First-principles data

We ran DFT-r2SCAN on double perovskite Ba₂InSbO₆ and found that its computed energy band gap is 1.66 eV.
When ScBe₄C₂N in R3m, rhombohedral is calculated with DFT-r2SCAN, the ΔH_f is -0.71 eV/atom.